AgRhCa₂C in P4/mmm by DFT-r2SCAN => mean Bader basin volume (Ca) 13.9 Å³, mean Bader basin volume (Rh) 25.9 Å³, mean Bader basin volume (Ag) 32.7 Å³, mean Bader basin volume (C) 14.4 Å³
Li4PbGeO6 in C2 by DFT-HSE06 => calculated least direct gap 4.03 eV, calculated band gap with spin-orbit coupling 3.83 eV, calculated least direct gap with spin-orbit coupling 4.03 eV